Simulation summary

compound; case; functional; remark; result
one Ca atom on free-standing monolayer 1H-WS2 with a vacancy of one W and three of its S neighbours (cut from the upper face); where it lands from above; r2SCAN+rVV10; this method missed its lab check; out-of-plane position relative to the sheet center plane 1.07 Å
isolated Ni atom on substrate-free single-layer h-BN with a 21.8° misorientation tilt boundary of pentagons and heptagons having homonuclear N-N bonds; where it lands from above; r2SCAN+rVV10; this method missed its lab check; out-of-plane position relative to the sheet center plane 1.78 Å
one Al atom on free-standing monolayer 1H-WS2 with one S vacancy in the upper face; at the transition state for passing through; r2SCAN+rVV10; -; "out-of-plane position relative to the sheet center plane 0.24 Å; net Bader charge of Al 2.21 e; m_Hirshfeld(Al) 0.02 μB; total spin magnetic moment 1 μB; shortest Al-S distance 2.16 Å; shortest Al-W distance 2.37 Å"
single W atom on freestanding monolayer 1H-MoSe₂ with an O_Se substitutional defect in the upper face; where it lands from above; r2SCAN+rVV10; this method missed its lab check; out-of-plane position relative to the sheet center plane 2.14 Å
one Ta atom on free-standing monolayer 1T-HfS2 with one S vacancy in the upper face; where it lands from above; r2SCAN+rVV10; this method missed its lab check; out-of-plane position relative to the sheet center plane 2.12 Å
one iron atom on an unsupported 1H-phase NbS₂ monolayer with one sulfur vacancy on the upper side; at the transition state for passing through; rev-vdW-DF2; -; "out-of-plane position relative to the sheet center plane 0.15 Å; net Bader charge of Fe 0.29 e; m_Hirshfeld(Fe) 0.00 μB; total spin magnetic moment 0 μB; shortest Fe-S distance 2.20 Å; shortest Fe-Nb distance 2.30 Å"
isolated Cd atom on substrate-free single-layer h-BN with a 21.8° misorientation tilt boundary of pentagons and heptagons having homonuclear B-B bonds; at the transition state for passing through; r2SCAN+rVV10; -; "out-of-plane position relative to the sheet center plane 0.36 Å; net Bader charge of Cd 0.60 e; m_Hirshfeld(Cd) 0.00 μB; total spin magnetic moment 0 μB; shortest Cd-N distance 1.98 Å; shortest Cd-B distance 1.99 Å"
one chromium atom on an unsupported 1H-phase WS₂ monolayer with one sulfur vacancy on the upper side; where it lands from above; r2SCAN+rVV10; this method missed its lab check; out-of-plane position relative to the sheet center plane 2.09 Å